HSE06+BSE predicts that C₇H₅P in Pc has a binding energy E_b of the lowest-energy direct exciton of 1.739 eV and a lowest bright exciton energy of 2.828 eV.

HSE12s predicts that indium monoselenide in Pm-3m (using the InTe cell parameters) has a D(E) averaged from about 0.2 eV below to about 0.2 eV above E_F of 0.480 states/eV per atom and a Fermi-surface average of v_F of 6.796 10⁵ m/s.